Simulation summary

formula & case & method & remark & result \\
\hline
TiN(100) (clean surface) & reaction Hf(NMe2)4 → C8H23HfN4* + H* (by C-H scission, on the surface's metal atoms; Hf(NMe2)4 = tetrakis(dimethylamido)hafnium) at a full inhibitor layer of acetic acid (bound by AcOH → C2H3O2* + ½ H2; 5.6 per nm²), 1.78 nm² cell, gas at 10 Pa & transition-state theory on r2SCAN+rVV10 & not checked against measurements; from a constrained structure, not a true saddle; with estimated vibrations & lg of the reactive collision probability at the surface at 250 °C -35.5 \\
bare Mo(110) slab & reaction Mo(NtBu)2(NMe2)2 → Mo(NtBu)2(NMe2)* + NMe2* (Mo(NtBu)2(NMe2)2 = bis(tert-butylimido)bis(dimethylamido)molybdenum) at a full inhibitor layer of 3-hexyne (bound by hexyne → C6H9* + ½ H2; 3.3 per nm²), 1.54 nm² cell, gas at 10 Pa & transition-state theory on optB88-vdW//r2SCAN+rVV10 & not checked against measurements; from a constrained structure, not a true saddle; with estimated vibrations & lg of the reactive collision probability at the surface at 250 °C -38.4 \\
bare W(110) slab & reaction MoCl5 → MoCl4* + Cl* at a full inhibitor layer of 2,2,6,6-tetramethyl-3,5-heptanedione (enol) (bound by Hthd → C11H19O2* + ½ H2; 1.3 per nm²), less one molecule per cell,, 1.48 nm² cell, gas at 10 Pa & transition-state theory on rev-vdW-DF2//r2SCAN+rVV10 & not checked against measurements; an unconfirmed saddle; with estimated vibrations & lg of the reactive collision probability at the surface at 400 °C 0.0 \\